DFT results

formula; system; method; remark; energy of the heaped or upright form less the flat-lying form [eV]
a 2-atom Pt cluster on Cu(100); unreacted with the surface; r2SCAN+rVV10; this method missed its lab check; 2.92
Au_2 on clean Ti-terminated TiN(111); unreacted with the surface; r2SCAN+rVV10; "this method missed its lab check; the program warned about an electronic state; the slab's magnetism may be an artefact"; 2.63
Rh cluster (n = 3) deposited on α-cristobalite SiO2(101) with 4.9 Q³ (single) silanols per nm²; unreacted with the surface; r2SCAN+rVV10; "this method missed its lab check; may include a change of the surface itself; rests on an intact structure that is metastable against reacting with the surface; the flat form isn't level"; -0.21
In6 cluster on H-terminated Si(111) (one H per top Si atom); unreacted with the surface; HSE06+D3(BJ)//r2SCAN+rVV10; "the same calculation in r2SCAN+rVV10 missed its lab check; a larger cell may hold a lower, longer shape; the program warned about an electronic state; the flat form may be barely stable, or a saddle"; -0.23
Ru_6 on single-layer WSe2; unreacted with the surface; HSE06+D3(BJ)//r2SCAN+rVV10; "the same calculation in r2SCAN+rVV10 missed its lab check; the program warned about an electronic state; its magnetic state differs between methods"; -2.18
a 5-atom Pt cluster on Co(0001); unreacted with the surface; r2SCAN+rVV10; "this method missed its lab check; a larger cell may hold a lower, longer shape"; 1.45
a 4-atom Ti cluster on Ru(0001); unreacted with the surface; r2SCAN+rVV10; this method missed its lab check; 3.48
4-atom Al cluster on bare β-Mo2N(001); unreacted with the surface; RPBE; the same calculation in r2SCAN+rVV10 missed its lab check; 0.84